With r2SCAN+rVV10, we obtain for the reaction O-H* + InCl3 → O-InCl2* + HCl (first ligand exchange) on hydroxylated bixbyite In2O3(111), with 3.4 bridging OH per nm² (1.78 nm² cell) (remark: the saddle may be that of another motion) a zero-point correction to E$_a$ from the adsorbed state of -0.11 eV and a zero-point vibrational energy (ZPVE) correction to the TS energy, relative to the separated reactants of -0.07 eV.

Calculations on the etch step (*O)3Si(OH) + HF(g) + NH3(g) → (*O)2SiF(OH) + *OH + NH3(g) (HF breaking the Si-O back bond, with NH3 as the proton's relay) on amorphous SiO$_2$ slab with an areal density of 4.1 OH per nm² (at a site where one Si atom starts bonded to O at 1.59, O at 1.61, O at 1.64, O at 1.65 Å, 1.45 nm² cell) with r2SCAN+rVV10 (remark: one patch of a glass that a learned potential made; one site of one small amorphous model; the surface is metastable, as it has a lower form) yield a zero-point vibrational energy correction to the barrier from the adsorbed state of -0.01 eV, a ZPE correction to E$_{TS}$ (referenced to separated reactants) of 0.15 eV and a ΔZPE of reaction (separated reactants → separated products) of 0.07 eV.

With r2SCAN+rVV10, we obtain for the etch step CF4(g) → CF2 (on 1 N) + 2 F (each on 1 Al), with the surface's Al-N formed, and Al-N parted (CF4 breaking its C-F bond) on AlN(10$\bar{1}$0) (clean surface) (0.93 nm² cell) (remark: crowded by its periodic images) a ZPE(TS) − ZPE(adsorbed reactant) of -0.08 eV, a zero-point vibrational energy (ZPVE) contribution to the transition state energy relative to isolated reactants of -0.07 eV, a zero-point energy correction to the adsorption energy prior to reaction of 0.01 eV and a ZPE correction to the reaction energy (separated reactants → product) of 0.01 eV.

With r2SCAN+rVV10, we obtain for the reaction Si-H* + SiH3(NiPr2) → Si-NiPr2* + SiH4 (ligand's swap with surface hydrogen) on Si(100)-(2×1) with a monolayer of hydrogen (one H on every dimerized Si) (1.18 nm² cell) a ΔE$_{ZPE}$ for the forward barrier from the adsorbed state of -0.03 eV, a ZPE contribution to the barrier height measured from the separated reactants of -0.03 eV, a ZPE correction to the pre-reaction adsorption energy of 0.01 eV and a ΔZPE (separated reactants → separated products) of -0.07 eV.

With r2SCAN+rVV10, we obtain for the etch step (*N)2(*NH)SiF + H2O(g) → (*N)2SiF(OH)···*NH2 (H2O adding across the Si-N back bond (to *NH)) on amorphous Si3N4 with 4.3 F and 4.3 NH per nm² (at the Si that starts bonded to F at 1.59, N at 1.69, N at 1.80 and N at 1.84 Å, 1.16 nm² cell) (remark: one patch of a glass that a learned potential made; one site of one small amorphous model; the surface is metastable, as it has a lower form) a ZPE(TS) − ZPE(adsorbed reactant) of -0.07 eV, a zero-point vibrational energy (ZPVE) contribution to the transition state energy relative to isolated reactants of 0.03 eV and a zero-point energy correction to the adsorption energy prior to reaction of 0.1 eV.

With r2SCAN+rVV10, we obtain for the reaction Cl* + H* → HCl(g) (recombinative desorption) at two bonded surface atoms (In-Cl and P-H) on otherwise clean InP(110) (1.47 nm² cell) a zero-point correction to the activation barrier of -0.11 eV and a ZPE(separated products) − ZPE(initial state) of -0.06 eV.

With r2SCAN+rVV10, we obtain for the ligand transfer F* + Hacac → acac* + HF, which hands acac to a top Al atom (originally bonded to 5 F) on amorphous AlF3 (1.39 nm² cell) (remark: one site of one small amorphous model) a zero-point vibrational energy correction to the barrier from the adsorbed state of -0.08 eV, a ZPE correction to E$_{TS}$ (referenced to separated reactants) of -0.05 eV and a ZPE correction to the adsorption energy before reaction of 0.04 eV.

Calculations on the etch step (*Br)(*O)(*OH)2AlBr2 → the surface without it + AlBr3(g) (AlBr3 leaving; once the site has reacted with 3 HBr) on bare a-Al$_2$O$_3$ (at the Al that starts bonded to O at 1.86, O at 1.92, O at 1.96, Br at 2.42, Br at 2.60 and Br at 2.65 Å, whose 1.92 Å bond breaks, whose 1.86 Å bond breaks, whose 1.96 Å bond breaks, 1.11 nm² cell) with r2SCAN+rVV10 (remark: one patch of a glass that a learned potential made; the saddle covers only part of the step; the saddle may be that of another motion) yield a zero-point correction to the activation barrier of -0.02 eV.

With r2SCAN+rVV10, we obtain for the etch step (*Ge)(*Si)(*SiI)GeI → (*Ge)(*Si)GeI2 + *Si (I moving from its neighbour; once the site has reacted with 1 I2) on clean Si$_{0.5}$Ge$_{0.5}$(100) p(2×2) with asymmetric dimers (1.22 nm² cell) (remark: one random arrangement of the alloy; other bonds change too; the saddle covers only a later part of the step) a zero-point correction to the activation barrier of -0.02 eV.

With r2SCAN+rVV10, we obtain for the reaction AlMe2* → AlMe* + Me* (further dissociation; following AlMe3 → AlMe2* + Me*; the grafted Al is bonded to two Al of the surface) on bare Al(111) (1.10 nm² cell) a zero-point correction to the activation barrier of 0.01 eV and a zero-point energy correction to the reaction energy of 0.01 eV.

Calculations on the reaction NH3 → NH2* + H* (dissociative adsorption) on adsorbate-free Cu(111) (0.88 nm² cell) with r2SCAN+rVV10 yield a zero-point correction to E$_a$ from the adsorbed state of -0.23 eV, a zero-point vibrational energy (ZPVE) correction to the TS energy, relative to the separated reactants of -0.14 eV, a ZPE correction to the adsorption energy of the unreacted adsorbed state of 0.09 eV and a zero-point energy correction to the reaction energy from the separated reactants to the product of -0.07 eV.

With r2SCAN+rVV10, we obtain for the reaction Cl* + H* → HCl(g) (recombinative desorption) at an adatom and the nearest rest atom (Ge-Cl and Sn-H) on otherwise clean Ge(111)-2x2 adatom structure (1.66 nm² cell) a zero-point correction to the activation barrier of -0.09 eV and a ZPE(separated products) − ZPE(initial state) of -0.03 eV.